DFT results

crystal & space group & functional & remark & enthalpy of mixing ΔH_mix from the I4/mmm end members PtCu₃ and PtCo₃ [meV per atom] \\
\hline
orthorhombic Pt₂Co₃Cu₃ & C222, orthorhombic & EAM (force field) & doubtful: the cell and its end members may not have kept one structure & -0.137 \\